Ni3Pt4Ta2 (C2/m, No. 12)
functional: r2SCAN
plasma frequency ωp: 3.33 eV
root mean square (RMS) electron velocity on the Fermi surface: 3.22 ×10⁵ m/s
ρ0λ product: 15.0 ×10⁻¹⁶ Ω m²
lowest Drude plasma frequency: 2.72 eV
ħω_p (max): 3.63 eV
ρ0λ along the best axis: 12.6 ×10⁻¹⁶ Ω m²

AuO2Rb (Cmcm, No. 63)
functional: GW (G₀W₀@r2SCAN)
calculated lowest direct bandgap: 4.56 eV
quasi-particle pole strength at the valence band top: 0.75
quasiparticle weight at the conduction band minimum: 0.78
calculated band gap in the presence of spin-orbit coupling: 4.12 eV
calculated direct band gap with SOC: 4.58 eV